Calculated properties

crystal & space group & system & theory & remark & result \\
\hline
HfPtSi & F-43m & - & PET-OMAD-S (machine-learned potential) & - & longitudinal speed of sound in a polycrystal 4.407 km/s; transverse speed of sound in a polycrystal 2.220 km/s; elastic Debye temperature 280.9 K \\
B2 RuSi & - & -1.5% axial strain in the [110] direction & GGA-PBEsol & without LO-TO splitting & highest zone-center phonon 269 cm-1 \\
L12 NbIr3 & - & - & GGA-PBEsol & - & elastic Debye temperature 460.9 K \\
AlBNAs & R3m & - & PET-OMAD-S (machine-learned potential) & without LO-TO splitting & highest zone-center phonon 849 cm-1 \\